First-principles data

second intermediate in the aqueous cleavage of the Si-O bond of SiF2-O in the ring SiF2O(SiH2O) (a cluster model of strained SiO2) by water, 3 further explicit waters, in pure water, associative path; at this point: adduct | B3LYP-D4/C-PCM | Si-O distance (bond to the leaving group): 1.700 Å